DFT results

- GeIF3 (Cmc2_1), P = 3 GPa: r2SCAN+rVV10 hole mass (harmonic mean over directions) 1.265 m_e
- La2Zr2O7 (C2/m), +1.5% biaxial strain in the (001) plane: DFT-PBEsol hole mass (harmonic mean over directions) 1.666 m_e, energy relative to the unstrained cell 3.638 meV/atom, mean in-plane stress, positive in tension 2.258 GPa
- PbLa2O4 (Fd-3m): DFT-r2SCAN hole mass (harmonic mean over directions) 1.036 m_e
- rock-salt zinc oxide, -1.5% strain along [111], no Poisson relaxation: TASK (remark: doubtful) hole mass (harmonic mean over directions) 0.790 m_e [experiment: unstrained ZnO (wurtzite, P63mc): hole mass = 0.59 m_e]
- HfSnS2Se2 (P-3m1): DFT (LDA) hole mass (harmonic mean over directions) 0.296 m_e
- C14H8S2 (P21/c): r2SCAN+D4 hole mass (harmonic mean over directions) 2.827 m_e
- Mg4SnSiO8 (P3m1): DFT-r2SCAN hole mass (harmonic mean over directions) 3.609 m_e
- GaNbO4 (P2/c): TPSS (remark: doubtful) hole mass (harmonic mean over directions) 2.096 m_e
- C6H2B2Cl2Se4 (P-1): r2SCAN+D3(BJ) (remark: doubtful) hole mass (harmonic mean over directions) 3.121 m_e
- CsAgO2 (Pmmm): DFT-HSE06 (remark: doubtful) hole mass (harmonic mean over directions) 1.925 m_e
- Rb2MoOCl5 (I4mm), +2% (110) biaxial strain, out-of-plane dimension fixed: DFT-PBEsol (remark: doubtful) hole mass (harmonic mean over directions) 2.237 m_e
- CsScH2P2O8 (P2_1/c), +1.5% strain applied along the [100] axis: DFT-HSE06 (remark: doubtful) hole mass (harmonic mean over directions) 3.154 m_e
- C4O2Se4 (P2_1/c), (010) in-plane biaxial strain of -0.75%: r2SCAN+D4 hole mass (harmonic mean over directions) 2.999 m_e, energy relative to the unstrained cell 0.294 meV/atom, mean in-plane stress, positive in tension -0.351 GPa
- CuFeBr2I2 (P1), (010) in-plane biaxial strain of -2%: DFT-PBEsol hole mass (harmonic mean over directions) 1.309 m_e, largest spin moment on one atom 3.459 μB, energy relative to the unstrained cell 1.820 meV/atom, mean in-plane stress, positive in tension -0.478 GPa
- Ba2Na4Sn2SeS5Te2 (Cm): HLE16 hole mass (harmonic mean over directions) 1.827 m_e
- Li2SrSe2 (P-3m1): DFT-PBEsol hole mass (harmonic mean over directions) 0.501 m_e, shear modulus (Hill average) 27.24 GPa, Young's modulus (Hill average) 66.42 GPa, elastic constant C11 72.45 GPa, elastic constant C12 19.06 GPa
- Ba4Au2AsP (P2/m): TASK (remark: doubtful) hole mass (harmonic mean over directions) 1.094 m_e
- GaAl4As5 (I-4m2), +1% strain applied along the [110] axis: DFT-PBEsol hole mass (harmonic mean over directions) 0.211 m_e, energy relative to the unstrained cell 0.510 meV/atom, uniaxial stress, positive in tension 0.744 GPa
- AlB4P5 (Imm2): BEEF-vdW (remark: doubtful) hole mass (harmonic mean over directions) 0.384 m_e
- carbon ditelluride (CTe2) (P4_2/mnm): PBEsol+D3 (remark: doubtful: the gap is so narrow that the bands may be inverted) hole mass (harmonic mean over directions) 0.384 m_e
- TiSi2O6 (C2), +3.6% strain along [010], no Poisson relaxation: DFT-PBEsol hole mass (harmonic mean over directions) 2.660 m_e, energy relative to the unstrained cell 2.860 meV/atom, uniaxial stress, positive in tension 1.756 GPa
- Ag3CuSe2 (R-3m): DFT-PBEsol hole mass (harmonic mean over directions) 0.593 m_e, energy relative to the R32 structure 164.0 meV/atom
- Ba2SeH2 (I4/mmm), +0.8% uniaxial strain along [100]: WC (remark: doubtful) hole mass (harmonic mean over directions) 2.201 m_e
- CH3Cl3Sn (Pnma), P = 2 GPa: rVV10 (remark: doubtful) hole mass (harmonic mean over directions) 1.339 m_e